Calculated properties

- Mg2LaCd3 [Amm2]: DFT-r2SCAN mean bond length at the Cd site for 14-fold coordination 3.418 angstrom